{"compound": "monoclinic HfO2", "system": "lanthanum-lithium pair (La_Hf–Li_i), lowest-energy configuration for each charge state", "method": "r2SCAN", "remark": "the supercell may bias an open shell's anisotropy; not checked against measurements", "lowest principal value of the elastic dipole (positive if it expands the crystal) (charge +1, Fermi level at the valence band top) [eV]": 17.1, "middle principal value of the elastic dipole (positive if it expands the crystal) (charge +1, Fermi level at the valence band top) [eV]": 25.9, "highest principal value of the elastic dipole (positive if it expands the crystal) (charge +1, Fermi level at the valence band top) [eV]": 33.4}
{"compound": "monoclinic ZrO2", "space_group": "P21/c", "system": "calcium-chlorine pair (Ca_Zr–Cl_O), lowest-energy configuration for each charge state", "method": "r2SCAN", "remark": "the supercell may bias an open shell's anisotropy; unreliable, as a carrier is only weakly bound; not checked against measurements", "lowest principal value of the elastic dipole (positive if it expands the crystal) (charge -2, Fermi level at the valence band top) [eV]": 6.6, "middle principal value of the elastic dipole (positive if it expands the crystal) (charge -2, Fermi level at the valence band top) [eV]": 19.7, "highest principal value of the elastic dipole (positive if it expands the crystal) (charge -2, Fermi level at the valence band top) [eV]": 30.0}